{"compound": "Si(001)-(2×1):H", "system": "reaction Si2H6(g) + H* → SiH3* + SiH4(g) (exchange with a surface group; the molecule's Si atom gives one of its own H atoms to the leaving group, and takes the surface's) at a surface Si atom, surface cell area 2.36 nm²", "method": "transition-state theory on r²SCAN+rVV10", "remark": "not checked against measurements", "log10 of the rate of crossing the barrier in s⁻¹ (from the gas at 1 Torr, per free site, 400 °C)": -9.5, "log10 of the rate of crossing the barrier in s⁻¹ (from the gas at 1 Torr, per free site, 600 °C)": -6.7, "log10 of the rate of crossing the barrier in s⁻¹ (from the gas at 1 Torr, per free site, 800 °C)": -4.9, "log10 of the rate of crossing the barrier in s⁻¹ (from the gas at 1 Torr, per free site, 1000 °C)": -3.6, "log10 of the rate constant of crossing the barrier in s⁻¹ (from the adsorbed state, 400 °C)": -1.1, "log10 of the rate constant of crossing the barrier in s⁻¹ (from the adsorbed state, 600 °C)": 2.1}
{"compound": "α-cristobalite SiO2(101) with 2.4 OSiMe3 and 2.4 OH per nm²", "system": "etch step (*O)Si(CH3)3 + SF4(g) → (*O)SiF(CH3)2 + CH3(SF3)(g) (SF4 replacing CH3), 1.63 nm² cell", "method": "transition-state theory on ωB97M-V//r²SCAN+rVV10", "remark": "r2SCAN+rVV10 missed its lab check on barriers; a lower path may exist", "log10 of the rate of crossing the barrier in s⁻¹ (from the gas at 1 Torr, per free site, 25 °C)": -34.2, "log10 of the rate of crossing the barrier in s⁻¹ (from the gas at 1 Torr, per free site, 250 °C)": -19.3, "log10 of the rate of crossing the barrier in s⁻¹ (from the gas at 1 Torr, per free site, 600 °C)": -11.2, "log10 of the rate constant of crossing the barrier in s⁻¹ (from the adsorbed state, 25 °C)": -27.4, "log10 of the rate constant of crossing the barrier in s⁻¹ (from the adsorbed state, 250 °C)": -10.6, "log10 of the rate constant of crossing the barrier in s⁻¹ (from the adsorbed state, 600 °C)": -1.7}